Calculated properties

With r2SCAN+rVV10, we obtain for H2O adsorbed on a full inhibitor layer of trichloro(propyl)silane (bound by Si(nPr)Cl3 + H* → SiC3H7Cl2* + HCl; 2.6 per nm²) on a-Si₃N₄ with 4.3 NH₂/nm² and 4.3 NH/nm² (in-plane cell area 1.16 nm²) (remark: one patch of a glass that a learned potential made; the slab has a lower form) a minimum interatomic distance between H of the adsorbed molecule and Cl of the substrate surface of 2.50 Å, a minimum interatomic distance between H of the adsorbed molecule and N of the substrate surface of 2.37 Å and a sum of the Bader net atomic charges over the adsorbed molecule of -0.02 e.